Simulation summary

We ran HSE06 on rock-salt ZrN (Fm-3m) (-0.8% biaxial strain in the (111) plane) (remark: without LO-TO splitting) and found that its highest-frequency Γ mode without LO–TO splitting is 517 cm⁻¹.